Calculated properties

1. TiCuGeSi [P4/nmm], (100)-oriented surface, 9.0 Å film: PBEsol mean density of states in a window of roughly ±0.2 eV centred on E<sub>F</sub> 0.640 states/eV per atom
2. ordered PbS<sub>0.6</sub>Te<sub>0.4</sub> [R-3m]: LDA calculated energy gap 0.42 eV
3. CaLa<sub>2</sub>RuO<sub>6</sub> [P2<sub>1</sub>/c], substitutional silver impurity at the calcium site (Ag<sub>Ca</sub>), 1 in 4: HSE06 (remark: doubtful) calculated widest band gap in the vicinity of the Fermi level 0.742 eV
4. V<sub>2</sub>Mo<sub>7</sub> [P-3m1]: HSE06 mean density of states in a window of roughly ±0.4 eV centred on E<sub>F</sub> 0.432 states/eV per atom
5. Sr<sub>4</sub>IrO<sub>6</sub> [R-3c], substitutional chlorine impurity at the oxygen site (Cl<sub>O</sub>), 4.17% Cl: BLYP total magnetization of the cell 2.999 μ_B, largest single-site spin moment (m<sub>max</sub>) 0.533 μ_B
6. TiTaMo<sub>2</sub> [Cmcm], (001)-oriented surface, 9.0 Å film: WC work function Φ 4.32 eV
7. RhPt<sub>2</sub>Al<sub>4</sub> [R-3m], (0001)-oriented surface, 13.7 Å film: optB88-vdW mean density of states in a window of roughly ±0.2 eV centred on E<sub>F</sub> 0.129 states/eV per atom
8. La<sub>2</sub>Zr<sub>2</sub>O<sub>5</sub>Te<sub>2</sub> [I4/mmm], (101)-oriented surface, 4.1 Å film: HSE06 calculated minimum direct band gap 1.439 eV
9. Zr<sub>4</sub>N<sub>3</sub> [Cmmm]: PBEsol mean density of states in a window of roughly ±0.4 eV centred on E<sub>F</sub> 0.388 states/eV per atom
10. CaBiO<sub>3</sub> [R3], substitutional sodium impurity at the calcium site (Na<sub>Ca</sub>) (site 2 of 2), 25% Na: r2SCAN a-axis length 5.843 Å, c-axis lattice parameter 14.85 Å, mean distance between the dopant and its 6 nearest neighbours 2.403 Å, relative change in mean atomic volume -1.160 %
11. Ti<sub>2</sub>V<sub>2</sub>CrC<sub>5</sub> [R3m], neutral antisite vanadium on the chromium sublattice, 40-atom cell, from the pure elements: PBEsol formation energy E<sub>f</sub> -1.29 eV
12. Fe<sub>2</sub>Rh<sub>6</sub>B [Fm-3m], (111)-oriented surface, 8.9 Å film: r2SCAN work function Φ 5.11 eV
13. Ti<sub>5</sub>C<sub>4</sub>O [R-3m], substitutional nitrogen impurity at the carbon site (N<sub>C</sub>) (site 1 of 2), 1 in 16: r2SCAN ΔE<sub>sub</sub> -1.62 eV
14. MgYNi4 [F-43m], neutral Ni-on-Y antisite, 24-atom cell: LDA mean density of states in a window of roughly ±0.4 eV centred on E<sub>F</sub> 1.050 states/eV per atom
15. HfCuZn [P-62m], (10-10)-oriented surface, 11.7 Å film: r2SCAN mean density of states in a window of roughly ±0.2 eV centred on E<sub>F</sub> 0.747 states/eV per atom
16. NaPb<sub>2</sub>O<sub>6</sub>I [P2<sub>1</sub>/c], substitutional chlorine impurity at the oxygen site (Cl<sub>O</sub>) (site 1 of 3), 1 in 24: LDA total magnetization of the cell 1 μ_B, largest single-site spin moment (m<sub>max</sub>) 0.185 μ_B
17. Ir<sub>2</sub>Ni<sub>3</sub>Cu<sub>3</sub>Al<sub>8</sub> [P4mm], substitutional lithium impurity at the copper site (Li<sub>Cu</sub>) (next to 8 Al, 1 Cu and 5 Ir), 1 in 6: PBEsol mean density of states in a window of roughly ±0.4 eV centred on E<sub>F</sub> 0.337 states/eV per atom
18. molybdenum monoboride [P2<sub>1</sub>/m]: PBEsol mean density of states in a window of roughly ±0.4 eV centred on E<sub>F</sub> 0.436 states/eV per atom
19. CrCo<sub>2</sub>Ga [Fm-3m], substitutional zinc impurity at the gallium site (Zn<sub>Ga</sub>), 1 in 8: r2SCAN ΔE<sub>sub</sub> 1.06 eV
20. HfZr<sub>2</sub>Ga<sub>2</sub> [P4/mbm]: r2SCAN a-axis length 7.266 Å, c-axis lattice parameter 3.725 Å, calculated density 8.450 g/cm³, mean nearest-neighbor separation 2.706 Å, shortest interatomic distance 2.553 Å
21. Sn<sub>2</sub>Pt<sub>3</sub>S<sub>3</sub>Se<sub>7</sub> [P3m1]: r2SCAN+rVV10 mean density of states in a window of roughly ±0.4 eV centred on E<sub>F</sub> 0.116 states/eV per atom
22. Au<sub>3</sub>Ag<sub>2</sub>BiIn<sub>2</sub> [Fmmm]: PBEsol average distance from Bi to its 12 nearest neighbors 3.175 Å
23. Ta<sub>4</sub>W<sub>5</sub> [P-3m1], (10-10)-oriented surface, 3.9 Å film: EAM (force field) E<sub>surf</sub> 2.72 J/m^2
24. SrNiGe<sub>2</sub> [R-3m], (11-20)-oriented surface, 6.0 Å film: r2SCAN mean nearest-neighbor separation 2.580 Å, geometric slab thickness excluding atomic radii 4.499 Å, shortest interatomic distance 2.354 Å